{"compound": "SnAg2Te2S", "space_group": "Cmc2_1", "system": "for T = 300 K", "method": "r2SCAN+rVV10", "lattice thermal conductivity along the a axis [W/(m·K)]": 0.37, "lattice thermal conductivity along the b axis [W/(m·K)]": 0.43, "lattice thermal conductivity along the c axis [W/(m·K)]": 0.47}
{"compound": "PtP2O6", "space_group": "Pmna", "system": "at 600 K", "method": "DFT (r2SCAN)", "lattice heat conductivity [W/(m·K)]": 7.9, "lattice thermal conductivity κl in the absence of isotopic disorder [W/(m·K)]": 7.9, "lattice thermal conductivity including grain-boundary scattering (100 nm grains) [W/(m·K)]": 5.6, "thermal diffusivity α (lattice only) [mm²/s]": 3.1, "CV per unit volume [MJ/(m³ K)]": 2.57, "heat-capacity-weighted anharmonic phonon linewidth as a percentage of frequency": 2.2}
{"compound": "BiKP2Se6", "space_group": "P2_1", "system": "for T = 300 K", "method": "r2SCAN+rVV10", "lattice thermal conductivity along the a axis [W/(m·K)]": 0.40, "lattice thermal conductivity along the b axis [W/(m·K)]": 0.42, "lattice thermal conductivity along the c axis [W/(m·K)]": 0.30}
{"compound": "Ca2P2Se6", "space_group": "R-3", "system": "for T = 600 K", "method": "r2SCAN+rVV10", "lattice heat conductivity [W/(m·K)]": 1.2, "lattice thermal conductivity κl in the absence of isotopic disorder [W/(m·K)]": 1.2, "lattice thermal conductivity including grain-boundary scattering (100 nm grains) [W/(m·K)]": 0.97, "thermal diffusivity α (lattice only) [mm²/s]": 0.77, "CV per unit volume [MJ/(m³ K)]": 1.51, "heat-capacity-weighted anharmonic phonon linewidth as a percentage of frequency": 3.6}
{"compound": "SrAl2Se2S2", "space_group": "Cccm", "system": "at 300 K", "method": "r2SCAN+rVV10", "lattice thermal conductivity along the a axis [W/(m·K)]": 4.3, "lattice thermal conductivity along the b axis [W/(m·K)]": 2.2, "lattice thermal conductivity along the c axis [W/(m·K)]": 1.9}
{"compound": "HoLiO2", "space_group": "P2_1/c", "system": "for T = 600 K", "method": "DFT (r2SCAN)", "lattice heat conductivity [W/(m·K)]": 3.4, "lattice thermal conductivity κl in the absence of isotopic disorder [W/(m·K)]": 3.4, "lattice thermal conductivity including grain-boundary scattering (100 nm grains) [W/(m·K)]": 2.7, "thermal diffusivity α (lattice only) [mm²/s]": 1.1, "CV per unit volume [MJ/(m³ K)]": 3.06, "heat-capacity-weighted anharmonic phonon linewidth as a percentage of frequency": 5.9}
{"compound": "MoSrO4", "space_group": "P2_1/c", "system": "for T = 300 K", "method": "DFT (r2SCAN)", "lattice heat conductivity [W/(m·K)]": 0.98, "lattice thermal conductivity κl in the absence of isotopic disorder [W/(m·K)]": 0.98, "lattice thermal conductivity including grain-boundary scattering (100 nm grains) [W/(m·K)]": 0.94, "thermal diffusivity α (lattice only) [mm²/s]": 0.48, "CV per unit volume [MJ/(m³ K)]": 2.05, "heat-capacity-weighted anharmonic phonon linewidth as a percentage of frequency": 6.9, "experiment": "MoSrO4 (tetragonal, I41/a): thermal conductivity 4 W/(m K) (single crystal, along a, 300 K)"}
{"compound": "PaOI2", "space_group": "R3m", "system": "for T = 300 K", "method": "r2SCAN+rVV10", "lattice thermal conductivity along the a axis [W/(m·K)]": 9.5, "lattice thermal conductivity along the b axis [W/(m·K)]": 9.5, "lattice thermal conductivity along the c axis [W/(m·K)]": 1.1}
{"compound": "VTaO4", "space_group": "I4_1md", "system": "for T = 300 K", "method": "r2SCAN+U", "lattice thermal conductivity along the a axis [W/(m·K)]": 12, "lattice thermal conductivity along the b axis [W/(m·K)]": 12, "lattice thermal conductivity along the c axis [W/(m·K)]": 11}
{"compound": "AlAgP2S6", "space_group": "C2", "system": "for T = 300 K", "method": "r2SCAN+rVV10", "lattice thermal conductivity along the a axis [W/(m·K)]": 1.7, "lattice thermal conductivity along the b axis [W/(m·K)]": 1.5, "lattice thermal conductivity along the c axis [W/(m·K)]": 0.66}
{"compound": "HfTe5", "space_group": "Cmcm", "system": "at 600 K", "method": "r2SCAN+rVV10", "lattice thermal conductivity along the a axis [W/(m·K)]": 1.9, "lattice thermal conductivity along the b axis [W/(m·K)]": 0.34, "lattice thermal conductivity along the c axis [W/(m·K)]": 0.97}
{"compound": "BiSrSbO6", "space_group": "P-31c", "system": "for T = 600 K", "method": "DFT (r2SCAN)", "lattice heat conductivity [W/(m·K)]": 3.2, "lattice thermal conductivity κl in the absence of isotopic disorder [W/(m·K)]": 3.2, "lattice thermal conductivity including grain-boundary scattering (100 nm grains) [W/(m·K)]": 2.5, "thermal diffusivity α (lattice only) [mm²/s]": 1.3, "CV per unit volume [MJ/(m³ K)]": 2.52, "heat-capacity-weighted anharmonic phonon linewidth as a percentage of frequency": 2.8}